DFT results

amorphous InGaZnO4, O atom (neighbours Ga at 1.83 Å (which has 4 O), Zn at 1.93 Å (4 O), Zn at 1.98 Å (5 O); 3.64 Å from the defect) at an O vacancy holding one H (charge -1; as H on metal; the missing O was bonded to 1 In, 1 Ga and 1 Zn; nearest metals Ga at 1.4 Å, In at 1.7 Å, Zn at 2.2 Å, Zn at 3.3 Å and In at 3.5 Å) by HSE06 ΔSCF on r2SCAN geometries (remark: not checked against measurements; a learned potential made the glass; metals trap two of the electrons, and in HSE06 such forms are almost never as stable as charge +1; without the cell's charged background, about 0.2 eV higher per unit of positive charge) => core-level O 1s binding-energy shift (relative to its element's mean in the defect-free film) -0.26 eV
RuCp2 adsorbed on α-cristobalite SiO2(101) with 2.4 OSiMe3 and 2.4 OH per nm², coverage 0.61 per nm², intact by r2SCAN+rVV10 (remark: one of several forms of this termination) => deformation energy of the surface 0.02 eV, deformation energy of the adsorbate 0.00 eV, interaction energy of the deformed adsorbate and surface -0.51 eV, nonlocal dispersion term of the adsorption energy -0.36 eV